{"formula": "calcium palladium silicide (CaPd3Si2)", "sg": "#12", "xc": "r2SCAN", "modulus of elasticity in shear [GPa]": 52, "Young's modulus [GPa]": 137}